Computed values

| Compound | Space group | System | Theory | on-site force constant along the stiffest axis (all other atoms fixed) [eV/Å²] | on-site force constant along the intermediate principal axis (all other atoms fixed) [eV/Å²] | on-site IFC (softest axis, other atoms fixed) [eV/Å²] |
|---|---|---|---|---|---|---|
| hexagonal La2O3 | P-3m1 | N on O's site next to a vacancy of O, charge -1, at a 4-fold site of O and a 6-fold site of O, Cs symmetry, atom: the defect's N, with 4 La as neighbours | r2SCAN | 12.1 | 11.5 | 8.75 |
| alpha-Al₂O₃ | - | complex formed by O-site N and Al-site Y (N_O–Y_Al), charge +1, C1 symmetry, atom: the defect's N, with 1 O, 3 Al and 1 Y as neighbours | r2SCAN | 28.2 | 26.8 | 21.3 |
| 4H-SiC | - | complex formed by C-site S and a N interstitial defect (S_C–Nᵢ), 4H polytype, charge +1, C1 symmetry, atom: the defect's N, with 1 C and 2 Si as neighbours | r2SCAN | 65.6 | 27.5 | 4.29 |